h-BN (space group P63/mmc), C on B's site, with the pure elements as reservoirs by rev-vdW-DF2 with HSE06 band edges (remark: not checked against measurements) -> formation energy with Fermi level in mid gap 3.56 eV, most stable charge with Fermi level in mid gap 1 e
cubic yttria, ruthenium interstitial, μ_i = μ_i(pure element) for every species by rev-vdW-DF2 with HSE06 band edges (remark: a lower state may be missing; not checked against measurements) -> formation energy with Fermi level in mid gap 3.53 eV, most stable charge with Fermi level in mid gap 2 e
GeSi3 (space group P-4m2), vanadium (V, which isn't a vacancy) on Ge's site, an ordered alloy, with the pure elements as reservoirs by rev-vdW-DF2 with HSE06 band edges (remark: not checked against measurements) -> formation energy with Fermi level in mid gap 2.65 eV, most stable charge with Fermi level in mid gap -1 e
rutile TiO2 (space group P42/mnm), P on Ti's site, with the pure elements as reservoirs by r²SCAN with HSE06 band edges (remark: not checked against measurements) -> formation energy with Fermi level in mid gap 3.99 eV, most stable charge with Fermi level in mid gap 1 e
wurtzite aluminum nitride, potassium on the aluminum site, μ_i = μ_i(pure element) for every species by r²SCAN with HSE06 band edges (remark: not converged with the cell's size; not checked against measurements) -> formation energy with Fermi level in mid gap 8.06 eV, most stable charge with Fermi level in mid gap -2 e
inverse spinel zinc orthostannate (space group P4122, no. 91), sodium interstitial, μ_i = μ_i(pure element) for every species by hybrid DFT (HSE06) (remark: a lower state may be missing; not checked against measurements) -> formation energy with Fermi level in mid gap -0.63 eV, most stable charge with Fermi level in mid gap 1 e, formation energy with Fermi level at valence band top (charge +1) -2.29 eV
wurtzite gallium(III) nitride (space group P63mc, no. 186), platinum on the gallium site, μ_i = μ_i(pure element) for every species by hybrid DFT (HSE06) (remark: a hybrid suits this metal reservoir poorly; not checked against measurements) -> formation energy with Fermi level in mid gap 5.64 eV, most stable charge with Fermi level in mid gap 0.00 e, formation energy with Fermi level at valence band top (charge +2) 4.20 eV, formation energy with Fermi level at valence band top (charge +1) 4.67 eV, formation energy with Fermi level at valence band top (charge 0) 5.64 eV, formation energy with Fermi level at valence band top (charge -1) 8.02 eV
alpha-SnO (space group P4/nmm), As on Sn's site, with the pure elements as reservoirs by r²SCAN+rVV10 with HSE06 band edges (remark: an unsure finite-size correction; not checked against measurements) -> formation energy with Fermi level in mid gap 1.76 eV, most stable charge with Fermi level in mid gap 1 e
β-Ga2O3 (space group C2/m), W on Ga's site, on the 4i site with 6 O neighbours at a mean 2.00 Å, with the pure elements as reservoirs by rev-vdW-DF2 with HSE06 band edges (remark: not checked against measurements) -> formation energy with Fermi level in mid gap -0.27 eV, most stable charge with Fermi level in mid gap 2 e
orthorhombic germanium monoselenide, nickel interstitial, μ_i = μ_i(pure element) for every species by rev-vdW-DF2 with HSE06 band edges (remark: a lower state may be missing; not checked against measurements) -> formation energy with Fermi level in mid gap 0.68 eV, most stable charge with Fermi level in mid gap 0.00 e
β-silicon nitride, chromium on the silicon site, μ_i = μ_i(pure element) for every species by hybrid DFT (HSE06) (remark: a hybrid suits this metal reservoir poorly; not checked against measurements) -> formation energy with Fermi level in mid gap 2.71 eV, most stable charge with Fermi level in mid gap -1 e, formation energy with Fermi level at valence band top (charge +1) 2.53 eV, formation energy with Fermi level at valence band top (charge 0) 3.04 eV, formation energy with Fermi level at valence band top (charge -1) 5.59 eV, formation energy with Fermi level at valence band top (charge -2) 9.75 eV
wurtzite BeO (space group P63mc), interstitial Li, with the pure elements as reservoirs by hybrid DFT (HSE06) (remark: a lower state may be missing; not checked against measurements) -> formation energy with Fermi level in mid gap 2.16 eV, most stable charge with Fermi level in mid gap 1 e, formation energy with Fermi level at valence band top (charge +1) -2.63 eV, formation energy with Fermi level at valence band top (charge 0) 5.90 eV
PZT 50/50 (space group R3m, no. 160), nickel interstitial, μ_i = μ_i(pure element) for every species by r²SCAN with HSE06 band edges (remark: a lower state may be missing; not checked against measurements) -> formation energy with Fermi level in mid gap 0.92 eV, most stable charge with Fermi level in mid gap 2 e
monoclinic arsenic selenide (space group P21/c, no. 14), hydrogen interstitial, μ_i = μ_i(pure element) for every species by rev-vdW-DF2 with HSE06 band edges (remark: a lower state may be missing; not checked against measurements) -> formation energy with Fermi level in mid gap 0.65 eV, most stable charge with Fermi level in mid gap 1 e
cubic STO (space group Pm-3m, no. 221), tantalum on the titanium site, μ_i = μ_i(pure element) for every species by r²SCAN with HSE06 band edges (remark: not checked against measurements) -> formation energy with Fermi level in mid gap -0.76 eV, most stable charge with Fermi level in mid gap 1 e
polar orthorhombic zirconium dioxide, chlorine interstitial, μ_i = μ_i(pure element) for every species by hybrid DFT (HSE06) (remark: a lower state may be missing; the guest may have taken a host atom's site; not checked against measurements) -> formation energy with Fermi level in mid gap 3.90 eV, most stable charge with Fermi level in mid gap -1 e, formation energy with Fermi level at valence band top (charge +1) 2.22 eV, formation energy with Fermi level at valence band top (charge -1) 6.66 eV, formation energy with Fermi level at valence band top (charge -2) 11.59 eV